Computed values

With HSE06+D3, we obtain for tetragonal CHN a lattice constant a of 4.424 angstrom, a c of 4.251 angstrom, a mass density of 1.079 g cm⁻³, an average nearest-neighbor distance of 1.105 angstrom, a shortest center-to-vertex distance in the H coordination polyhedron of 1.083 angstrom and a maximum distance from H to its first-shell neighbors of 1.083 angstrom. Experiment gives it a = 4.63, c = 4.34 Å (phase I (tetragonal, high-temperature), diffraction).

Calculations on HgInAs (C2/m, no. 12) (uniaxial [001] strain of +1.2%) with PBEsol yield a lattice constant a of 5.846 angstrom, a unit cell dimension b of 5.715 angstrom, a c of 8.977 angstrom, a mass density of 9.191 g cm⁻³, an average nearest-neighbor distance of 2.790 angstrom and a shortest center-to-vertex distance in the As coordination polyhedron of 2.601 angstrom.